According to PBE0-D3(BJ)//ωB97X-D3(BJ), the gas-phase dissociative electron attachment e⁻ + Ta(NEt)Cl3 → TaCl3⁻ + NEt (remark: not checked against measurements; a ground state's spin is unsure) has a thermochemical threshold at 0 K of 4.65 eV.

At the ωB97M-V//ωB97X-D3(BJ) level, the gas-phase dissociative ionization e⁻ + EtOH → CH3CHOH + H⁺ + 2 e⁻ (parent molecule: ethanol) shows a thermochemical threshold at 0 K of 17.43 eV.

At the CCSD(T)//ωB97X-D3(BJ) level, the gas-phase ion-pair formation e⁻ + InMe(OiPr) → In(OiPr)⁺ + CH3⁻ + e⁻ (remark: not checked against measurements) shows a thermochemical threshold at 0 K of 8.87 eV.

According to CCSD(T)//ωB97X-D3(BJ), the gas-phase ion-pair formation e⁻ + Al(vinyl)Cl2 → AlCl2⁻ + C2H3⁺ + e⁻ (remark: not checked against measurements) has a thermochemical threshold at 0 K of 10.22 eV.

At the r²SCAN-D4//ωB97X-D3(BJ) level, the gas-phase dissociative electron attachment e⁻ + HfCl2(NEt2) → HfCl(NEt2) + Cl⁻ (remark: not checked against measurements; the spin-orbit correction may lower a closed shell slightly too much) shows a thermochemical threshold at 0 K of 1.90 eV.

At the PBE0-D3(BJ)//ωB97X-D3(BJ) level, the dissociative (e,2e) ionization of gas-phase Co(SiH3)(CO)4 to CO⁺ and neutral Co(SiH3)(CO)3 (remark: not checked against measurements) shows a thermochemical threshold at 0 K of 15.57 eV.

At the PBE0-D3(BJ)//ωB97X-D3(BJ) level, the gas-phase electron-impact dissociative ionization Si(O)H(OH) + e⁻ → O⁺ + SiH(OH) + 2e⁻ (remark: not checked against measurements) shows a thermochemical threshold at 0 K of 20.00 eV.

At the ωB97M-V//ωB97X-D3(BJ) level, the gas-phase dissociative electron attachment e⁻ + Si(OH)3(OEt) → Si(OH)3⁻ + OEt (remark: not checked against measurements; a structure keeps a stray imaginary mode) shows a thermochemical threshold at 0 K of 3.87 eV.

At the PBE0-D3(BJ)//ωB97X-D3(BJ) level, the gas-phase dissociative ionization e⁻ + SnMe2(OH) → SnMe(OH) + CH3⁺ + 2 e⁻ (remark: not checked against measurements) shows a thermochemical threshold at 0 K of 11.29 eV.

At the ωB97M-V//ωB97X-D3(BJ) level, dissociative electron attachment to gas-phase VO(OH)2 producing VO(OH)⁻ and OH (remark: not checked against measurements) shows a thermochemical threshold at 0 K of 3.36 eV.

At the r²SCAN-D4//ωB97X-D3(BJ) level, the gas-phase electron-impact dissociative ionization BH(NH3) + e⁻ → H⁺ + B(NH3) + 2e⁻ (remark: not checked against measurements; a ground state's spin is unsure) shows a thermochemical threshold at 0 K of 17.30 eV.

According to ωB97M-V//ωB97X-D3(BJ), the gas-phase dissociative electron attachment e⁻ + SiF3(StBu) → SiF2(StBu)⁻ + F (remark: not checked against measurements) has a thermochemical threshold at 0 K of 4.56 eV.

At the ωB97M-V//ωB97X-D3(BJ) level, the gas-phase dissociative electron attachment e⁻ + WPhF5 → WPhF4⁻ + F (remark: not checked against measurements) shows a thermochemical threshold at 0 K of 1.82 eV.

At the PBE0-D3(BJ)//ωB97X-D3(BJ) level, gas-phase negative ion formation via e⁻ + SiF4(NH3) → SiF3(NH3) + F⁻ (remark: not checked against measurements) shows a thermochemical threshold at 0 K of 3.37 eV.

According to B2GP-PLYP-D3(BJ)//ωB97X-D3(BJ), the ZnCl2⁺ + C2H4 + 2e⁻ channel in electron ionization of gas-phase ZnCl2(C2H4) (remark: not checked against measurements) has a thermochemical threshold at 0 K of 12.03 eV.

At the PBE0-D3(BJ)//ωB97X-D3(BJ) level, the gas-phase dissociative ionization e⁻ + SH(NEtMe) → SH + NEtMe⁺ (rearranged) + 2 e⁻ (remark: not checked against measurements) shows a thermochemical threshold at 0 K of 7.69 eV.

At the B2GP-PLYP-D3(BJ)//ωB97X-D3(BJ) level, the gas-phase dissociative ionization e⁻ + InH2(OMe) → InH(OMe)⁺ + H + 2 e⁻ (remark: not checked against measurements) shows a thermochemical threshold at 0 K of 9.79 eV.

At the r²SCAN-D4//ωB97X-D3(BJ) level, the gas-phase electron-impact dissociative ionization Si2H5 + e⁻ → H⁺ + SiH3SiH + 2e⁻ (remark: not checked against measurements) shows a thermochemical threshold at 0 K of 16.88 eV.

At the ωB97M-V//ωB97X-D3(BJ) level, the gas-phase dissociative electron attachment e⁻ + GeMe3Br → GeMe2Br + CH3⁻ (remark: not checked against measurements) shows a thermochemical threshold at 0 K of 3.33 eV.

According to PBE0-D3(BJ)//ωB97X-D3(BJ), dissociative electron ionisation of isolated C2H5 to CH3CH⁺ + H + 2e⁻ (cation rearranged) (parent molecule: ethyl radical) (remark: not checked against measurements) has a thermochemical threshold at 0 K of 11.87 eV.

According to r²SCAN-D4//ωB97X-D3(BJ), the gas-phase dissociative electron attachment e⁻ + i-C3F7OCH3 → CF3CF(O)CF3 + CH3⁻ (parent molecule: heptafluoroisopropyl methyl ether) (remark: not checked against measurements) has a thermochemical threshold at 0 K of 3.40 eV.

According to CCSD(T)//ωB97X-D3(BJ), the gas-phase dissociative electron attachment e⁻ + YMe → Y + CH3⁻ (remark: not checked against measurements; an atom's spin-orbit lowering may be too small) has a thermochemical threshold at 0 K of 2.82 eV.

At the ωB97M-V//ωB97X-D3(BJ) level, gas-phase negative ion formation via e⁻ + SnCl3 → SnCl2 + Cl⁻ (remark: not checked against measurements) shows a thermochemical threshold at 0 K of -1.74 eV.

At the ωB97M-V//ωB97X-D3(BJ) level, gas-phase negative ion formation via e⁻ + RhO2 → RhO + O⁻ (remark: not checked against measurements; unsure, as CCSD(T) disagrees) shows a thermochemical threshold at 0 K of 2.26 eV.

According to CCSD(T)//ωB97X-D3(BJ), the gas-phase dissociative electron attachment e⁻ + Et2S2 → CH3CH2SS + C2H5⁻ (parent molecule: diethyl disulfide) (remark: not checked against measurements) has a thermochemical threshold at 0 K of 2.71 eV.

At the ωB97M-V//ωB97X-D3(BJ) level, the Ir(PH3)⁺ + CO + 2e⁻ channel in electron ionization of gas-phase Ir(CO)(PH3) (remark: not checked against measurements) shows a thermochemical threshold at 0 K of 9.56 eV.

According to r²SCAN-D4//ωB97X-D3(BJ), dissociative electron attachment to gas-phase Ga(NCO)3 producing Ga(NCO)2⁻ and NCO (remark: not checked against measurements) has a thermochemical threshold at 0 K of 0.98 eV.

According to CCSD(T)//ωB97X-D3(BJ), the gas-phase ion-pair formation e⁻ + Y(SiH3)Cl2 → YCl2⁺ + SiH3⁻ + e⁻ (remark: not checked against measurements) has a thermochemical threshold at 0 K of 7.74 eV.

At the ωB97M-V//ωB97X-D3(BJ) level, the gas-phase dissociative ionization e⁻ + Co(CO)(NO)(CNMe) → Co(NO)(CNMe) + CO⁺ + 2 e⁻ (CNMe: methyl isocyanide) (remark: not checked against measurements; spin-contaminated) shows a thermochemical threshold at 0 K of 15.42 eV.

At the PBE0-D3(BJ)//ωB97X-D3(BJ) level, the gas-phase dissociative ionization e⁻ + Ir(Me-amd)(C2H4)2 → Ir(Me-amd)(C2H4)⁺ + C2H4 + 2 e⁻ (Me-amd: N,N'-dimethylacetamidinato) (remark: not checked against measurements) shows a thermochemical threshold at 0 K of 8.32 eV.

According to B2GP-PLYP-D3(BJ)//ωB97X-D3(BJ), the gas-phase ion-pair formation e⁻ + BBr2I → BBr2⁺ + I⁻ + e⁻ (remark: not checked against measurements) has a thermochemical threshold at 0 K of 7.53 eV.

According to CCSD(T)//ωB97X-D3(BJ), e + NCl2 → Cl + NCl+ + 2e (dissociative ionization, gas phase) (remark: not checked against measurements) has a thermochemical threshold at 0 K of 12.65 eV.